Calculated properties

We ran RPBE on Pt2/Ta(110) (lowest form found, unreacted with the surface) (remark: the same calculation in r2SCAN+rVV10 missed its lab check) and found that its energy released per atom when isolated adatoms aggregate into the cluster (positive if exothermic) is -0.09 eV, its adatom detachment energy (one atom, final state an isolated adatom) is -0.18 eV, its excess energy per atom relative to the bulk metal is -1.60 eV and its binding energy per atom relative to free atoms (positive = bound) is 6.43 eV. We ran r2SCAN+rVV10 on 2-atom Mg cluster on H-passivated Si(111) with one H per surface Si atom (lowest form found, unreacted with the surface) (remark: this method missed its lab check) and found that its energy released per atom when isolated adatoms aggregate into the cluster (positive if exothermic) is 0.11 eV, its adatom detachment energy (one atom, final state an isolated adatom) is 0.21 eV, its excess energy per atom relative to the bulk metal is 1.60 eV and its binding energy per atom relative to free atoms (positive = bound) is 0.21 eV. We ran RPBE on a 2-atom In cluster on Ru(0001), with a quarter layer of O in hcp hollows (2×2) (lowest form found, unreacted with the surface) (remark: the same calculation in r2SCAN+rVV10 missed its lab check) and found that its energy released per atom when isolated adatoms aggregate into the cluster (positive if exothermic) is -0.01 eV, its adatom detachment energy (one atom, final state an isolated adatom) is -0.01 eV and its binding energy per atom relative to free atoms (positive = bound) is 2.37 eV. When a 3-atom Ta cluster on graphene (lowest form found, unreacted with the surface) is calculated with rev-vdW-DF2 (remark: the same calculation in r2SCAN+rVV10 missed its lab check), the energy released per atom when isolated adatoms aggregate into the cluster (positive if exothermic) is 2.85 eV, the adatom detachment energy (one atom, final state an isolated adatom) is 5.05 eV, the excess energy per atom relative to the bulk metal is 3.74 eV and the binding energy per atom relative to free atoms (positive = bound) is 4.52 eV. When a 2-atom Ru cluster on TiN(111), with a full layer of O in the places of the next N, and H on one O in three (lowest form found, unreacted with the surface) is calculated with r2SCAN+rVV10 (remark: this method missed its lab check; rests on an intact structure that is metastable against reacting with the surface; an idealized termination), the energy released per atom when isolated adatoms aggregate into the cluster (positive if exothermic) is 0.78 eV, the adatom detachment energy (one atom, final state an isolated adatom) is 1.56 eV, the excess energy per atom relative to the bulk metal is 4.18 eV and the binding energy per atom relative to free atoms (positive = bound) is 2.49 eV. When a supported Au_6 cluster on bare α-Al2O3(0001) (lowest form found, unreacted with the surface) is calculated with rev-vdW-DF2 (remark: the same calculation in r2SCAN+rVV10 missed its lab check; the flat form isn't level), the energy released per atom when isolated adatoms aggregate into the cluster (positive if exothermic) is 1.43 eV, the adatom detachment energy (one atom, final state an isolated adatom) is 2.24 eV, the excess energy per atom relative to the bulk metal is 0.92 eV, the binding energy per atom relative to free atoms (positive = bound) is 2.45 eV, the E_4 + E_2 − EN (adsorbed clusters, N the total number of atoms) is 1.40 eV and the E_3 + E_3 − EN (adsorbed clusters, N the total number of atoms) is 1.97 eV. When the clean TaC(100) surface with an adsorbed Rh_5 cluster (lowest form found, unreacted with the surface) is calculated with PBEsol (remark: the same calculation in r2SCAN+rVV10 missed its lab check; a larger cell may hold a lower, longer shape), the energy released per atom when isolated adatoms aggregate into the cluster (positive if exothermic) is 0.51 eV, the adatom detachment energy (one atom, final state an isolated adatom) is 0.72 eV, the excess energy per atom relative to the bulk metal is 0.56 eV, the binding energy per atom relative to free atoms (positive = bound) is 6.11 eV and the E_3 + E_2 − EN (adsorbed clusters, N the total number of atoms) is 0.58 eV. When Ru_4/SiO2(101) (α-cristobalite, 4.9 Si-CH3 nm⁻²) (lowest form found, unreacted with the surface) is calculated with rev-vdW-DF2 (remark: the same calculation in r2SCAN+rVV10 missed its lab check; rests on an intact structure that is metastable against reacting with the surface), the energy released per atom when isolated adatoms aggregate into the cluster (positive if exothermic) is 2.60 eV, the adatom detachment energy (one atom, final state an isolated adatom) is 4.32 eV, the excess energy per atom relative to the bulk metal is 3.64 eV, the binding energy per atom relative to free atoms (positive = bound) is 3.52 eV and the E_2 + E_2 − EN (adsorbed clusters, N the total number of atoms) is 5.26 eV. We ran PBEsol on W_6 on one layer of hexagonal BN (h-BN) (lowest form found, unreacted with the surface) (remark: the same calculation in r2SCAN+rVV10 missed its lab check) and found that its energy released per atom when isolated adatoms aggregate into the cluster (positive if exothermic) is 5.17 eV, its adatom detachment energy (one atom, final state an isolated adatom) is 6.92 eV, its excess energy per atom relative to the bulk metal is 3.65 eV, its binding energy per atom relative to free atoms (positive = bound) is 5.49 eV, its E_4 + E_2 − EN (adsorbed clusters, N the total number of atoms) is 8.33 eV and its E_3 + E_3 − EN (adsorbed clusters, N the total number of atoms) is 7.47 eV. When a 6-atom Au cluster on monolayer MoS2 (lowest form found, unreacted with the surface) is calculated with r2SCAN+rVV10 (remark: this method missed its lab check), the energy released per atom when isolated adatoms aggregate into the cluster (positive if exothermic) is 1.48 eV, the excess energy per atom relative to the bulk metal is 1.30 eV, the binding energy per atom relative to free atoms (positive = bound) is 2.52 eV, the E_4 + E_2 − EN (adsorbed clusters, N the total number of atoms) is 1.80 eV and the E_3 + E_3 − EN (adsorbed clusters, N the total number of atoms) is 2.51 eV. We ran RPBE on Ag6/Cu(100) (lowest form found, unreacted with the surface) (remark: the same calculation in r2SCAN+rVV10 missed its lab check; a larger cell may hold a lower, longer shape) and found that its energy released per atom when isolated adatoms aggregate into the cluster (positive if exothermic) is 0.13 eV, its adatom detachment energy (one atom, final state an isolated adatom) is 0.16 eV, its excess energy per atom relative to the bulk metal is -0.01 eV, its binding energy per atom relative to free atoms (positive = bound) is 2.02 eV, its E_4 + E_2 − EN (adsorbed clusters, N the total number of atoms) is 0.14 eV and its E_3 + E_3 − EN (adsorbed clusters, N the total number of atoms) is 0.10 eV. We ran PBEsol on a cluster of 3 Mo atoms on the clean rutile TiO2(110) surface (lowest form found, unreacted with the surface) (remark: the same calculation in r2SCAN+rVV10 missed its lab check; depends on the slab's thickness) and found that its energy released per atom when isolated adatoms aggregate into the cluster (positive if exothermic) is 1.37 eV, its adatom detachment energy (one atom, final state an isolated adatom) is 2.06 eV, its excess energy per atom relative to the bulk metal is 2.58 eV and its binding energy per atom relative to free atoms (positive = bound) is 4.54 eV. We ran r2SCAN+rVV10 on a 5-atom W cluster on W(110) (lowest form found, unreacted with the surface) (remark: this method missed its lab check) and found that its energy released per atom when isolated adatoms aggregate into the cluster (positive if exothermic) is 0.43 eV, its adatom detachment energy (one atom, final state an isolated adatom) is 0.42 eV, its excess energy per atom relative to the bulk metal is 1.02 eV, its binding energy per atom relative to free atoms (positive = bound) is 7.33 eV and its E_3 + E_2 − EN (adsorbed clusters, N the total number of atoms) is 1.24 eV. We ran r2SCAN+rVV10 on Ir_3 on clean W-terminated WC(0001) (lowest form found, unreacted with the surface) (remark: this method missed its lab check) and found that its energy released per atom when isolated adatoms aggregate into the cluster (positive if exothermic) is 0.22 eV, its adatom detachment energy (one atom, final state an isolated adatom) is 0.64 eV, its excess energy per atom relative to the bulk metal is 0.02 eV and its binding energy per atom relative to free atoms (positive = bound) is 7.56 eV. When a 3-atom Ir cluster on chlorinated monoclinic HfO2(-111), with 2.3 terminal Cl and 6.9 bridging Cl per nm² (lowest form found, including any reaction with the surface) is calculated with PBEsol (remark: the same calculation in r2SCAN+rVV10 missed its lab check; an atom lies within the surface; it reacts with the surface, and a lower structure may well be missing), the energy released per atom when isolated adatoms aggregate into the cluster (positive if exothermic) is 1.18 eV, the excess energy per atom relative to the bulk metal is 2.26 eV and the binding energy per atom relative to free atoms (positive = bound) is 6.11 eV. When a 6-atom Mo cluster on bare MgO(100) (lowest form found, unreacted with the surface) is calculated with r2SCAN+rVV10 (remark: this method missed its lab check), the energy released per atom when isolated adatoms aggregate into the cluster (positive if exothermic) is 2.55 eV, the adatom detachment energy (one atom, final state an isolated adatom) is 3.52 eV, the excess energy per atom relative to the bulk metal is 2.80 eV, the binding energy per atom relative to free atoms (positive = bound) is 3.19 eV, the E_4 + E_2 − EN (adsorbed clusters, N the total number of atoms) is 3.71 eV and the E_3 + E_3 − EN (adsorbed clusters, N the total number of atoms) is 5.34 eV. We ran PBEsol on a 6-atom Co cluster on bare RuO2(110) (lowest form found, unreacted with the surface) (remark: the same calculation in r2SCAN+rVV10 missed its lab check; the slab's magnetism may be an artefact) and found that its energy released per atom when isolated adatoms aggregate into the cluster (positive if exothermic) is 0.70 eV, its adatom detachment energy (one atom, final state an isolated adatom) is 0.57 eV, its excess energy per atom relative to the bulk metal is 1.09 eV and its binding energy per atom relative to free atoms (positive = bound) is 4.73 eV. When a 3-atom Ti cluster on bare NiSi(010), in the setting Pnma, whose b is the shortest axis (lowest form found, including any reaction with the surface) is calculated with r2SCAN+rVV10 (remark: this method missed its lab check; may include a change of the surface itself; it reacts with the surface, and a lower structure may well be missing; the thin slab distorts; the surface is metastable, as it has a lower form), the energy released per atom when isolated adatoms aggregate into the cluster (positive if exothermic) is 0.36 eV, the excess energy per atom relative to the bulk metal is -1.00 eV and the binding energy per atom relative to free atoms (positive = bound) is 5.88 eV. When Co_6 cluster on the clean Ta-terminated θ-TaN(0001) surface (lowest form found, unreacted with the surface) is calculated with r2SCAN+rVV10 (remark: this method missed its lab check; the program warned about an electronic state; the slab's magnetism may be an artefact), the energy released per atom when isolated adatoms aggregate into the cluster (positive if exothermic) is 0.09 eV, the adatom detachment energy (one atom, final state an isolated adatom) is 0.20 eV, the binding energy per atom relative to free atoms (positive = bound) is 4.88 eV, the E_4 + E_2 − EN (adsorbed clusters, N the total number of atoms) is 0.65 eV and the E_3 + E_3 − EN (adsorbed clusters, N the total number of atoms) is 0.75 eV. We ran PBEsol on Bi6/Mo(110) (lowest form found, unreacted with the surface) (remark: the same calculation in r2SCAN+rVV10 missed its lab check) and found that its energy released per atom when isolated adatoms aggregate into the cluster (positive if exothermic) is -0.05 eV, its binding energy per atom relative to free atoms (positive = bound) is 4.59 eV, its E_4 + E_2 − EN (adsorbed clusters, N the total number of atoms) is 0.20 eV and its E_3 + E_3 − EN (adsorbed clusters, N the total number of atoms) is 0.17 eV. When Ru5/Ir(111) (lowest form found, unreacted with the surface) is calculated with RPBE (remark: the same calculation in r2SCAN+rVV10 missed its lab check), the energy released per atom when isolated adatoms aggregate into the cluster (positive if exothermic) is 0.62 eV, the adatom detachment energy (one atom, final state an isolated adatom) is 0.80 eV, the excess energy per atom relative to the bulk metal is 1.06 eV, the binding energy per atom relative to free atoms (positive = bound) is 4.92 eV and the E_3 + E_2 − EN (adsorbed clusters, N the total number of atoms) is 1.11 eV. We ran r2SCAN+rVV10 on Ag ad-cluster of 2 atoms on Ag(111) (lowest form found, unreacted with the surface) (remark: this method missed its lab check) and found that its energy released per atom when isolated adatoms aggregate into the cluster (positive if exothermic) is 0.07 eV, its adatom detachment energy (one atom, final state an isolated adatom) is 0.14 eV, its excess energy per atom relative to the bulk metal is 0.70 eV and its binding energy per atom relative to free atoms (positive = bound) is 2.47 eV. When a 6-atom Mo cluster on bare C54-TiSi2(001) (lowest form found, unreacted with the surface) is calculated with r2SCAN+rVV10 (remark: this method missed its lab check; rests on an intact structure that is metastable against reacting with the surface; the thin slab distorts; the surface is metastable, as it has a lower form), the energy released per atom when isolated adatoms aggregate into the cluster (positive if exothermic) is 0.82 eV, the adatom detachment energy (one atom, final state an isolated adatom) is 0.70 eV, the excess energy per atom relative to the bulk metal is 1.30 eV, the binding energy per atom relative to free atoms (positive = bound) is 4.69 eV, the E_4 + E_2 − EN (adsorbed clusters, N the total number of atoms) is 0.71 eV and the E_3 + E_3 − EN (adsorbed clusters, N the total number of atoms) is 1.63 eV. When the clean GaN(10-10) surface with an adsorbed Ni_6 cluster (lowest form found, unreacted with the surface) is calculated with HSE06+D3(BJ)//r2SCAN+rVV10 (remark: the same calculation in r2SCAN+rVV10 missed its lab check; the program warned about an electronic state; the flat form isn't level), the energy released per atom when isolated adatoms aggregate into the cluster (positive if exothermic) is 0.60 eV, the binding energy per atom relative to free atoms (positive = bound) is 3.08 eV and the E_4 + E_2 − EN (adsorbed clusters, N the total number of atoms) is 0.55 eV. When the Ru_2 cluster on a 1T-PtSe2 monolayer (lowest form found, unreacted with the surface) is calculated with HSE06+D3(BJ)//r2SCAN+rVV10 (remark: the same calculation in r2SCAN+rVV10 missed its lab check; rests on an intact structure that is metastable against reacting with the surface; its magnetic state differs between methods), the energy released per atom when isolated adatoms aggregate into the cluster (positive if exothermic) is 0.11 eV, the adatom detachment energy (one atom, final state an isolated adatom) is 0.23 eV and the binding energy per atom relative to free atoms (positive = bound) is 2.83 eV. We ran RPBE on Sn3/Co(0001) (lowest form found, unreacted with the surface) (remark: the same calculation in r2SCAN+rVV10 missed its lab check) and found that its energy released per atom when isolated adatoms aggregate into the cluster (positive if exothermic) is 0.17 eV, its adatom detachment energy (one atom, final state an isolated adatom) is 0.28 eV and its binding energy per atom relative to free atoms (positive = bound) is 3.55 eV.